First-principles data

pristine (101) facet of anatase TiO₂, F atom (bonded to B; one of 2 alike) of intact adsorbed BF3, coverage = 0.86/nm2; PBEsol ΔSCF on r2SCAN+rVV10 geometries (remark: its lab check passed, but had no case like this); F 1s binding energy (referenced to the vacuum level of the adsorbate-free surface, calibrated to one measured line): 690.91 eV
hydroxylated (1̄11) facet of m-HfO₂ bearing 2.3 terminal and 2.3 bridging OH groups plus 2.3 adsorbed H₂O per nm², F atom (bonded to 2 Hf of the surface; accepting an H bond from O) of reacted hexafluorobutadiene (split into F (on Hf) and C4F5 (on O)), coverage = 0.76/nm2; r2SCAN ΔSCF on r2SCAN+rVV10 geometries (remark: its lab check passed, but had no case like this; other products may be lower); F 1s binding energy (referenced to the vacuum level of the adsorbate-free surface, calibrated to one measured line): 689.68 eV
(101̄0) surface of AlN with one OH group bound to each outermost aluminum atom and one hydrogen atom to each outermost nitrogen atom, F atom (in F5W; bonded to W; one of 5 alike) of the adsorbed product of the step O-H* + WF6 → O-WF5* + HF, coverage = 1.08/nm2; HSE06 ΔSCF on r2SCAN+rVV10 geometries (remark: its lab check passed, but had no case like this; the surface is metastable, as it has a lower form; the product may have lower forms); F 1s binding energy (referenced to the vacuum level of the adsorbate-free surface, calibrated to one measured line): 690.96 eV
(2×1)-reconstructed Si₀.₅Ge₀.₅(100) with each dimer atom capped by a single H, F atom (in F5W; bonded to W; one of 5 alike) of the adsorbed product of the step Si-H* + WF6 → Si-WF5* + HF, coverage = 0.82/nm2; PBEsol ΔSCF on r2SCAN+rVV10 geometries (remark: its lab check passed, but had no case like this; one random arrangement of the alloy; the product may have lower forms; less sure, as electrons probably drifted into a level that the hole pulls down); F 1s binding energy (referenced to the vacuum level of the adsorbate-free surface, calibrated to one measured line): 689.69 eV
NH₂/H-terminated Si(100)-(2×1) (one of each per dimer, all NH₂ on the same side of the dimer row), F atom (in C4F6; bonded to C; one of 6 alike) of reacted hexafluorobutadiene (turned into C4H4F6N2 (with H4N2 from the slab, on Si)), coverage = 0.85/nm2; PBEsol ΔSCF on r2SCAN+rVV10 geometries (remark: its lab check passed, but had no case like this; other products may be lower); F 1s binding energy (referenced to the vacuum level of the adsorbate-free surface, calibrated to one measured line): 690.96 eV